- ReF₆ + AlI₃ → ReF₅I + AlFI₂ (gas-phase ligand exchange): transition-state theory with Eckart tunneling on PW6B95-D3(BJ)//ωB97X-D3(BJ) (remark: not checked against measurements; overstated, as the saddle lies below the reactants; strong spin-orbit coupling is left out) log10 of the bimolecular rate constant in cm³/(molecule·s) at 100 °C (high-pressure limit) -15.5, log10 of the bimolecular rate constant in cm³/(molecule·s) at 200 °C (high-pressure limit) -15.5, log10 of the bimolecular rate constant in cm³/(molecule·s) at 300 °C (high-pressure limit) -15.5, log10 of the bimolecular rate constant in cm³/(molecule·s) at 400 °C (high-pressure limit) -15.4
- the gas-phase protolysis MoI4 + (CH3)2NNH2 → Mo(CH3N(CH3)NH)I3 + HI: transition-state theory with Eckart tunneling on r2SCAN-D4//ωB97X-D3(BJ) (remark: the same calculation in ωB97M-V missed its lab check on rates; overstated, as the saddle lies below the reactants) log10 of the bimolecular rate constant in cm³/(molecule·s) at 100 °C (high-pressure limit) -16.0, log10 of the bimolecular rate constant in cm³/(molecule·s) at 200 °C (high-pressure limit) -15.9, log10 of the bimolecular rate constant in cm³/(molecule·s) at 300 °C (high-pressure limit) -15.8, log10 of the bimolecular rate constant in cm³/(molecule·s) at 400 °C (high-pressure limit) -15.7
- homogeneous gas reaction in which MoBr₄ oxidatively adds CH₄ to afford MoH(CH₃)Br₄: transition-state theory with Eckart tunneling on PBE0-D3(BJ)//ωB97X-D3(BJ) (remark: the same calculation in ωB97M-V missed its lab check on rates; needs a change of spin, so may be far slower; may be far slower at low pressure) log10 k_HPL (singlet pathway, T = 100 °C, k in cm³/molecule/s) -42.3, log10 k_HPL (singlet pathway, T = 200 °C, k in cm³/molecule/s) -36.0, log10 k_HPL (singlet pathway, T = 300 °C, k in cm³/molecule/s) -31.9, log10 k_HPL (singlet pathway, T = 400 °C, k in cm³/molecule/s) -28.9
- formation of MoO(HCOO)(OH)Br₂ from MoO₂Br₂ and HCOOH via gas-phase addition: transition-state theory with Eckart tunneling on CCSD(T)//ωB97X-D3(BJ) (remark: not checked against measurements; may be far slower at low pressure; its basis overbinds saddles with such heavy atoms, so the barrier is probably too low) log10 of the bimolecular rate constant in cm³/(molecule·s) at 100 °C (high-pressure limit) -19.6, log10 of the bimolecular rate constant in cm³/(molecule·s) at 200 °C (high-pressure limit) -18.6, log10 of the bimolecular rate constant in cm³/(molecule·s) at 300 °C (high-pressure limit) -18.0, log10 of the bimolecular rate constant in cm³/(molecule·s) at 400 °C (high-pressure limit) -17.5
- the gas-phase oxidative addition Ru(C6H6) + CH4 → RuH(C6H6)(CH3): transition-state theory with Eckart tunneling on PW6B95-D3(BJ)//ωB97X-D3(BJ) (ωB97X-V for some structures) (remark: the same calculation in ωB97M-V missed its lab check on rates; spin-contaminated; a lower saddle may exist; needs a change of spin, so may be far slower; a far lower saddle may exist; may be far slower at low pressure; a path in another spin may be far faster) log10 k_HPL (singlet pathway, T = 100 °C, k in cm³/molecule/s) -15.8, log10 k_HPL (singlet pathway, T = 200 °C, k in cm³/molecule/s) -15.1, log10 k_HPL (singlet pathway, T = 300 °C, k in cm³/molecule/s) -14.6, log10 k_HPL (singlet pathway, T = 400 °C, k in cm³/molecule/s) -14.2
- Pt(CH₂CHCH₂)₂ + Ga(CH₃)₃ → Pt(CH₂CHCH₂)(CH₃) + Ga(CH₂CHCH₂)(CH₃)₂ (gas-phase ligand exchange): transition-state theory with Eckart tunneling on ωB97M-V//ωB97X-D3(BJ) (remark: not checked against measurements; a lower saddle may exist) log10 of the bimolecular rate constant in cm³/(molecule·s) at 100 °C (high-pressure limit) -25.0, log10 of the bimolecular rate constant in cm³/(molecule·s) at 200 °C (high-pressure limit) -21.4, log10 of the bimolecular rate constant in cm³/(molecule·s) at 300 °C (high-pressure limit) -19.9, log10 of the bimolecular rate constant in cm³/(molecule·s) at 400 °C (high-pressure limit) -19.1
- protolytic elimination of C₂H₆ from Al(C₂H₅)₂F + HF to form Al(C₂H₅)F₂ in the gas phase: transition-state theory with Eckart tunneling on CCSD(T)//ωB97X-D3(BJ) (remark: the same calculation in ωB97M-V missed its lab check on rates; overstated, as the saddle lies below the reactants) log10 of the bimolecular rate constant in cm³/(molecule·s) at 100 °C (high-pressure limit) -11.2, log10 of the bimolecular rate constant in cm³/(molecule·s) at 200 °C (high-pressure limit) -11.7, log10 of the bimolecular rate constant in cm³/(molecule·s) at 300 °C (high-pressure limit) -11.9, log10 of the bimolecular rate constant in cm³/(molecule·s) at 400 °C (high-pressure limit) -12.1
- protolytic elimination of HCl from VOCl₃ + HCOOH to form VO(HCOO)Cl₂ in the gas phase: transition-state theory with Eckart tunneling on PW6B95-D3(BJ)//ωB97X-D3(BJ) (remark: the same calculation in ωB97M-V missed its lab check on rates) log10 of the bimolecular rate constant in cm³/(molecule·s) at 100 °C (high-pressure limit) -19.3, log10 of the bimolecular rate constant in cm³/(molecule·s) at 200 °C (high-pressure limit) -18.3, log10 of the bimolecular rate constant in cm³/(molecule·s) at 300 °C (high-pressure limit) -17.6, log10 of the bimolecular rate constant in cm³/(molecule·s) at 400 °C (high-pressure limit) -17.1
- the gas-phase reaction Ru(C2H5)Cp(CO)2 + SiCl(OSiH3)3 → RuCpCl(CO)2 + Si(OSiH3)3(CH2CH3), second reactant: a molecular model of a chloride; surface modeled: silica: transition-state theory with Eckart tunneling on PBE0-D3(BJ)//ωB97X-D3(BJ) (remark: not checked against measurements) log10 of the bimolecular rate constant in cm³/(molecule·s) at 100 °C (high-pressure limit) -40.5, log10 of the bimolecular rate constant in cm³/(molecule·s) at 200 °C (high-pressure limit) -35.6, log10 of the bimolecular rate constant in cm³/(molecule·s) at 300 °C (high-pressure limit) -32.4, log10 of the bimolecular rate constant in cm³/(molecule·s) at 400 °C (high-pressure limit) -30.1
- gas-phase ligand exchange via proton transfer TaBr₅ + HN(CH₃)₂ → Ta(N(CH₃)₂)Br₄ + HBr: transition-state theory with Eckart tunneling on PBE0-D3(BJ)//ωB97X-D3(BJ) (remark: the same calculation in ωB97M-V missed its lab check on rates; part of the path wasn't followed, so the barrier may be higher) log10 of the bimolecular rate constant in cm³/(molecule·s) at 100 °C (high-pressure limit) -19.6, log10 of the bimolecular rate constant in cm³/(molecule·s) at 200 °C (high-pressure limit) -18.7, log10 of the bimolecular rate constant in cm³/(molecule·s) at 300 °C (high-pressure limit) -18.1, log10 of the bimolecular rate constant in cm³/(molecule·s) at 400 °C (high-pressure limit) -17.7
- the gas-phase protolysis WOF4 + H2O2 → WO(OOH)F3 + HF: transition-state theory with Eckart tunneling on r2SCAN-D4//ωB97X-D3(BJ) (remark: the same calculation in ωB97M-V missed its lab check on rates) log10 of the bimolecular rate constant in cm³/(molecule·s) at 100 °C (high-pressure limit) -16.8, log10 of the bimolecular rate constant in cm³/(molecule·s) at 200 °C (high-pressure limit) -16.2, log10 of the bimolecular rate constant in cm³/(molecule·s) at 300 °C (high-pressure limit) -15.7, log10 of the bimolecular rate constant in cm³/(molecule·s) at 400 °C (high-pressure limit) -15.4
- the gas-phase ligand exchange CoCl2 + SiH2Cl2 → CoHCl + SiHCl3: transition-state theory with Eckart tunneling on PW6B95-D3(BJ)//ωB97X-D3(BJ) (remark: not checked against measurements) log10 of the bimolecular rate constant in cm³/(molecule·s) at 100 °C (high-pressure limit) -19.9, log10 of the bimolecular rate constant in cm³/(molecule·s) at 200 °C (high-pressure limit) -18.6, log10 of the bimolecular rate constant in cm³/(molecule·s) at 300 °C (high-pressure limit) -17.7, log10 of the bimolecular rate constant in cm³/(molecule·s) at 400 °C (high-pressure limit) -17.1
- gas-phase reaction MoH2Cp2 + Si(OH)(CH3)(OSiH3)2 → MoH(OSi(CH3)(OSiH3)2)Cp2 + H2, second reactant: a molecular model of a silanol beside a methyl; surface modeled: a low-k organosilicate: transition-state theory with Eckart tunneling on r2SCAN-D4//ωB97X-D3(BJ) (remark: not checked against measurements) log10 of the bimolecular rate constant in cm³/(molecule·s) at 100 °C (high-pressure limit) -38.3, log10 of the bimolecular rate constant in cm³/(molecule·s) at 200 °C (high-pressure limit) -33.7, log10 of the bimolecular rate constant in cm³/(molecule·s) at 300 °C (high-pressure limit) -30.7, log10 of the bimolecular rate constant in cm³/(molecule·s) at 400 °C (high-pressure limit) -28.5
- abstraction ReF₆(g) + CH₃(g) → ReF₅(g) + CH₃F(g): transition-state theory with Eckart tunneling on r2SCAN-D4//ωB97X-D3(BJ) (remark: not checked against measurements; strong spin-orbit coupling is left out) log10 of the bimolecular rate constant in cm³/(molecule·s) at 100 °C (high-pressure limit) -10.3, log10 of the bimolecular rate constant in cm³/(molecule·s) at 200 °C (high-pressure limit) -10.7, log10 of the bimolecular rate constant in cm³/(molecule·s) at 300 °C (high-pressure limit) -10.8, log10 of the bimolecular rate constant in cm³/(molecule·s) at 400 °C (high-pressure limit) -10.9
- protolytic elimination of H₂ from AlH(CH₃)₂ + CH₃CH₂OH to form Al(CH₃CH₂O)(CH₃)₂ in the gas phase: transition-state theory with Eckart tunneling on PW6B95-D3(BJ)//ωB97X-D3(BJ) (remark: the same calculation in ωB97M-V missed its lab check on rates; overstated, as the saddle lies below the reactants) log10 of the bimolecular rate constant in cm³/(molecule·s) at 100 °C (high-pressure limit) -10.4, log10 of the bimolecular rate constant in cm³/(molecule·s) at 200 °C (high-pressure limit) -11.3, log10 of the bimolecular rate constant in cm³/(molecule·s) at 300 °C (high-pressure limit) -11.8, log10 of the bimolecular rate constant in cm³/(molecule·s) at 400 °C (high-pressure limit) -12.2
- the gas-phase protolysis RuOF4 + HI → RuOF3I + HF: transition-state theory with Eckart tunneling on CCSD(T)//ωB97X-D3(BJ) (remark: the same calculation in ωB97M-V missed its lab check on rates; part of the path wasn't followed, so the barrier may be higher; its basis overbinds saddles with such heavy atoms, so the barrier is probably too low) log10 of the bimolecular rate constant in cm³/(molecule·s) at 100 °C (high-pressure limit) -18.0, log10 of the bimolecular rate constant in cm³/(molecule·s) at 200 °C (high-pressure limit) -16.9, log10 of the bimolecular rate constant in cm³/(molecule·s) at 300 °C (high-pressure limit) -16.2, log10 of the bimolecular rate constant in cm³/(molecule·s) at 400 °C (high-pressure limit) -15.6
- gas-phase ligand exchange via proton transfer ReF₆ + (CH₃)₂NNH₂ → Re(CH₃N(CH₃)NH)F₅ + HF: transition-state theory with Eckart tunneling on PW6B95-D3(BJ)//ωB97X-D3(BJ) (remark: the same calculation in ωB97M-V missed its lab check on rates; overstated, as the saddle lies below the reactants; strong spin-orbit coupling is left out) log10 of the bimolecular rate constant in cm³/(molecule·s) at 100 °C (high-pressure limit) -12.8, log10 of the bimolecular rate constant in cm³/(molecule·s) at 200 °C (high-pressure limit) -13.5, log10 of the bimolecular rate constant in cm³/(molecule·s) at 300 °C (high-pressure limit) -13.9, log10 of the bimolecular rate constant in cm³/(molecule·s) at 400 °C (high-pressure limit) -14.2
- gas-phase abstraction W((CH3)3CN)2(N(CH3)2)2 + H → W((CH3)3CN)2(CH3NCH2)(N(CH3)2) + H2: transition-state theory with Eckart tunneling on r2SCAN-D4//ωB97X-D3(BJ) (remark: not checked against measurements) log10 of the bimolecular rate constant in cm³/(molecule·s) at 100 °C (high-pressure limit) -8.9, log10 of the bimolecular rate constant in cm³/(molecule·s) at 200 °C (high-pressure limit) -9.1, log10 of the bimolecular rate constant in cm³/(molecule·s) at 300 °C (high-pressure limit) -9.2, log10 of the bimolecular rate constant in cm³/(molecule·s) at 400 °C (high-pressure limit) -9.3
- homogeneous gas reaction in which RuCl₄ oxidatively adds N₂H₄ to afford Ru(NH₂)₂Cl₄: transition-state theory with Eckart tunneling on CCSD(T)//ωB97X-D3(BJ) (remark: the same calculation in ωB97M-V missed its lab check on rates; a ground state's spin is unsure; spin-contaminated; needs a change of spin, so may be far slower; may be far slower at low pressure; the pair may be trapped as a complex; its basis overbinds saddles with such heavy atoms, so the barrier is probably too low) triplet-channel log₁₀[k∞(100 °C)/(cm³ molecule⁻¹ s⁻¹)] -16.9, triplet-channel log₁₀[k∞(200 °C)/(cm³ molecule⁻¹ s⁻¹)] -16.1, triplet-channel log₁₀[k∞(300 °C)/(cm³ molecule⁻¹ s⁻¹)] -15.6, triplet-channel log₁₀[k∞(400 °C)/(cm³ molecule⁻¹ s⁻¹)] -15.1
- protolytic elimination of CH₄ from Si(CH₃)(OH)₃ + H₂O to form Si(OH)₄ in the gas phase: transition-state theory with Eckart tunneling on ωB97M-V//ωB97X-D3(BJ) (remark: this method missed its lab check on rates) log10 of the bimolecular rate constant in cm³/(molecule·s) at 100 °C (high-pressure limit) -36.8, log10 of the bimolecular rate constant in cm³/(molecule·s) at 200 °C (high-pressure limit) -32.3, log10 of the bimolecular rate constant in cm³/(molecule·s) at 300 °C (high-pressure limit) -29.3, log10 of the bimolecular rate constant in cm³/(molecule·s) at 400 °C (high-pressure limit) -27.2
- gas-phase oxidative addition WCp2 + SiH4 → WH(SiH3)Cp2: transition-state theory with Eckart tunneling on ωB97M-V//ωB97X-D3(BJ) (remark: this method missed its lab check on rates; spin-contaminated; needs a change of spin, so may be far slower; another path, which needs no crossing of spins, may set the rate; may be far slower at low pressure; strong spin-orbit coupling is left out) log10 k_HPL (singlet pathway, T = 100 °C, k in cm³/molecule/s) -17.3, log10 k_HPL (singlet pathway, T = 200 °C, k in cm³/molecule/s) -16.3, log10 k_HPL (singlet pathway, T = 300 °C, k in cm³/molecule/s) -15.6, log10 k_HPL (singlet pathway, T = 400 °C, k in cm³/molecule/s) -15.1
- the gas-phase protolysis W(OH)3F3 + H2O → W(OH)4F2 + HF: transition-state theory with Eckart tunneling on r2SCAN-D4//ωB97X-D3(BJ) (remark: the same calculation in ωB97M-V missed its lab check on rates) log10 of the bimolecular rate constant in cm³/(molecule·s) at 100 °C (high-pressure limit) -21.6, log10 of the bimolecular rate constant in cm³/(molecule·s) at 200 °C (high-pressure limit) -20.0, log10 of the bimolecular rate constant in cm³/(molecule·s) at 300 °C (high-pressure limit) -19.0, log10 of the bimolecular rate constant in cm³/(molecule·s) at 400 °C (high-pressure limit) -18.2
- protolytic elimination of HF from WOF₄ + CH₃CH₂OH to form WO(CH₃CH₂O)F₃ in the gas phase: transition-state theory with Eckart tunneling on PW6B95-D3(BJ)//ωB97X-D3(BJ) (remark: the same calculation in ωB97M-V missed its lab check on rates; overstated, as the saddle lies below the reactants) log10 of the bimolecular rate constant in cm³/(molecule·s) at 100 °C (high-pressure limit) -14.7, log10 of the bimolecular rate constant in cm³/(molecule·s) at 200 °C (high-pressure limit) -14.7, log10 of the bimolecular rate constant in cm³/(molecule·s) at 300 °C (high-pressure limit) -14.6, log10 of the bimolecular rate constant in cm³/(molecule·s) at 400 °C (high-pressure limit) -14.6
- the gas-phase protolysis Hf(CH3O)4 + CH3CH2OH → Hf(CH3CH2O)(CH3O)3 + CH3OH: transition-state theory with Eckart tunneling on ωB97M-V//ωB97X-D3(BJ) (remark: this method missed its lab check on rates; overstated, as the saddle lies below the reactants) log10 of the bimolecular rate constant in cm³/(molecule·s) at 100 °C (high-pressure limit) -12.5, log10 of the bimolecular rate constant in cm³/(molecule·s) at 200 °C (high-pressure limit) -12.9, log10 of the bimolecular rate constant in cm³/(molecule·s) at 300 °C (high-pressure limit) -13.2, log10 of the bimolecular rate constant in cm³/(molecule·s) at 400 °C (high-pressure limit) -13.3
- the gas-phase ligand exchange MoH3Cl + SiH4 → MoH4 + SiH3Cl: transition-state theory with Eckart tunneling on PBE0-D3(BJ)//ωB97X-D3(BJ) (remark: not checked against measurements) log10 of the bimolecular rate constant in cm³/(molecule·s) at 100 °C (high-pressure limit) -20.8, log10 of the bimolecular rate constant in cm³/(molecule·s) at 200 °C (high-pressure limit) -19.0, log10 of the bimolecular rate constant in cm³/(molecule·s) at 300 °C (high-pressure limit) -17.8, log10 of the bimolecular rate constant in cm³/(molecule·s) at 400 °C (high-pressure limit) -16.9
- HfH₂(CH₃O)₂ + AlH₃ → HfH₃(CH₃O) + AlH₂(CH₃O) (gas-phase ligand exchange): transition-state theory with Eckart tunneling on PW6B95-D3(BJ)//ωB97X-D3(BJ) (remark: not checked against measurements; in ωB97M-V at 300 °C it's limited by the products' separation, so only an upper bound; overstated, as the saddle lies below the reactants; the pair may be trapped as a complex) log10 of the bimolecular rate constant in cm³/(molecule·s) at 100 °C (high-pressure limit) -19.0, log10 of the bimolecular rate constant in cm³/(molecule·s) at 200 °C (high-pressure limit) -16.8, log10 of the bimolecular rate constant in cm³/(molecule·s) at 300 °C (high-pressure limit) -15.4, log10 of the bimolecular rate constant in cm³/(molecule·s) at 400 °C (high-pressure limit) -14.4
- homogeneous gas reaction in which RhCl(PF₃) oxidatively adds H₂S to afford RhH(SH)Cl(PF₃): transition-state theory with Eckart tunneling on ωB97M-V//ωB97X-D3(BJ) (remark: this method missed its lab check on rates; in ωB97M-V at 300 °C it's limited by collisions, so only an upper bound; part of the path wasn't followed, so the barrier may be higher; needs a change of spin, so may be far slower; another path, which needs no crossing of spins, may set the rate; overstated, as the saddle lies below the reactants; may be far slower at low pressure) log10 k_HPL (singlet pathway, T = 100 °C, k in cm³/molecule/s) -9.4, log10 k_HPL (singlet pathway, T = 200 °C, k in cm³/molecule/s) -9.3, log10 k_HPL (singlet pathway, T = 300 °C, k in cm³/molecule/s) -9.3, log10 k_HPL (singlet pathway, T = 400 °C, k in cm³/molecule/s) -9.3
- Ti(CH₃)I₃ + Al(CH₃)₃ → Ti(CH₃)₂I₂ + Al(CH₃)₂I (gas-phase ligand exchange): transition-state theory with Eckart tunneling on PW6B95-D3(BJ)//ωB97X-D3(BJ) (remark: not checked against measurements; a lower saddle may exist; overstated, as the saddle lies below the reactants) log10 of the bimolecular rate constant in cm³/(molecule·s) at 100 °C (high-pressure limit) -13.5, log10 of the bimolecular rate constant in cm³/(molecule·s) at 200 °C (high-pressure limit) -13.8, log10 of the bimolecular rate constant in cm³/(molecule·s) at 300 °C (high-pressure limit) -14.0, log10 of the bimolecular rate constant in cm³/(molecule·s) at 400 °C (high-pressure limit) -14.1
- abstraction PtCl₂(CO)₂(g) + GeH₃(g) → PtCl(CO)₂(g) + GeH₃Cl(g): transition-state theory with Eckart tunneling on PBE0-D3(BJ)//ωB97X-D3(BJ) (remark: not checked against measurements; overstated, as the saddle lies below the reactants; strong spin-orbit coupling is left out) log10 of the bimolecular rate constant in cm³/(molecule·s) at 100 °C (high-pressure limit) -9.8, log10 of the bimolecular rate constant in cm³/(molecule·s) at 200 °C (high-pressure limit) -10.3, log10 of the bimolecular rate constant in cm³/(molecule·s) at 300 °C (high-pressure limit) -10.8, log10 of the bimolecular rate constant in cm³/(molecule·s) at 400 °C (high-pressure limit) -11.2
- gas-phase OA reaction Ir(hfac)(CO)₂ + CH₃OH ⟶ IrH(CH₃O)(hfac)(CO)₂, hfac: hexafluoroacetylacetonate: transition-state theory with Eckart tunneling on r2SCAN-D4//ωB97X-D3(BJ) (remark: the same calculation in ωB97M-V missed its lab check on rates; may be far slower at low pressure) log10 of the bimolecular rate constant in cm³/(molecule·s) at 100 °C (high-pressure limit) -32.0, log10 of the bimolecular rate constant in cm³/(molecule·s) at 200 °C (high-pressure limit) -28.4, log10 of the bimolecular rate constant in cm³/(molecule·s) at 300 °C (high-pressure limit) -25.9, log10 of the bimolecular rate constant in cm³/(molecule·s) at 400 °C (high-pressure limit) -24.2
- Rh(C₂H₅)₂Cl + Zn(C₂H₅)₂ → Rh(C₂H₅)₃ + Zn(C₂H₅)Cl (gas-phase ligand exchange): transition-state theory with Eckart tunneling on PBE0-D3(BJ)//ωB97X-D3(BJ) (remark: not checked against measurements; overstated, as the saddle lies below the reactants) log10 of the bimolecular rate constant in cm³/(molecule·s) at 100 °C (high-pressure limit) -9.7, log10 of the bimolecular rate constant in cm³/(molecule·s) at 200 °C (high-pressure limit) -10.9, log10 of the bimolecular rate constant in cm³/(molecule·s) at 300 °C (high-pressure limit) -11.9, log10 of the bimolecular rate constant in cm³/(molecule·s) at 400 °C (high-pressure limit) -12.6
- Ta(CH₃)₃Cl₂ + GeH₄ → TaH(CH₃)₂Cl₂ + GeH₃CH₃ (gas-phase ligand exchange): transition-state theory with Eckart tunneling on r2SCAN-D4//ωB97X-D3(BJ) (remark: not checked against measurements) log10 of the bimolecular rate constant in cm³/(molecule·s) at 100 °C (high-pressure limit) -35.6, log10 of the bimolecular rate constant in cm³/(molecule·s) at 200 °C (high-pressure limit) -31.1, log10 of the bimolecular rate constant in cm³/(molecule·s) at 300 °C (high-pressure limit) -28.2, log10 of the bimolecular rate constant in cm³/(molecule·s) at 400 °C (high-pressure limit) -26.0